DFT results

crystal & symmetry & case & theory & result \\
\hline
C$_{10}$H$_{6}$O$_{2}$ & #2 & - & HSE06+D3 & calculated smallest valence-to-conduction band gap at the same k-point 3.833 eV \\
TiMoCr$_{2}$N$_{4}$ & #25 & under an applied pressure of 4.5 GPa & HSE06 & magnetic moment per atom 0.71 μB per atom \\
Pb$_{2}$Cd$_{2}$SeTe$_{3}$ & #25 & - & HSE06 & calculated E$_{gap}$ 0.26 eV \\
Mg$_{4}$La$_{4}$Al$_{3}$CdIn$_{4}$ & #215 & - & HSE06 & volume 25.4 A^3/atom \\
SnGe$_{2}$C$_{4}$Si & #40 & - & PET-OMAD-S (machine-learned potential) & volume 12.4 A^3/atom \\
PtCo$_{3}$Ni & #160 & +0.75% strain applied along the [010] axis & PBEsol & magnetic moment per atom 1.22 μB per atom \\
Co$_{2}$PdSiO$_{4}$ & #42 & biaxially strained by +3% in the (001) plane, cell otherwise fixed & r2SCAN & magnetic moment per atom 0.75 μB per atom \\
Ca3SeTe2 & P-3m1 & - & PBEsol & bulk elastic modulus 44 GPa \\
Hf5Zn & P4/mmm & - & LDA & mean density of states in a window of roughly ±0.2 eV centred on E$_{F}$ 1.181 states/eV per atom \\
PdIn$_{2}$F$_{5}$ & #123 & +2% isotropic strain within the (001) plane & PET-OMat-S (machine-learned potential) & volume 20.7 A^3/atom \\
Cs$_{3}$SF & #221 & - & HSE06 & E$_{onset}$ (α = 10 μm⁻¹) 3.715 eV; reflectance (589 nm) 9.831 %; n at 589 nm 1.913; extinction coefficient at 589 nm 0.000; n at 193 nm 1.493; extinction coefficient at 193 nm 0.361 \\
TaMoCo$_{3}$Cu & #160 & - & EAM (force field) & volume 13.1 A^3/atom \\
TiNi$_{4}$In$_{3}$ & #139 & - & r2SCAN & ΔE$_{f}$ -0.26 eV/atom \\
C$_{6}$H$_{5}$NO$_{3}$ & #11 & under an applied pressure of 2 GPa & r2SCAN+D3(BJ)-ATM & m$_{h}$* (harmonic average over directions) 1.952 m_e \\
NpSn$_{3}$ & #123 & +1.5% isotropic strain within the (100) plane & HISS & magnetic moment per atom 0.00 μB per atom \\
SrMnF$_{6}$ & #149 & - & PBEsol+DMFT & calculated E$_{gap}$ 3.75 eV \\